First-principles data

C11H14N2O4S in P21 by hybrid DFT (HSE06) → calculated least direct gap 4.23 eV, calculated band gap with spin-orbit coupling 4.06 eV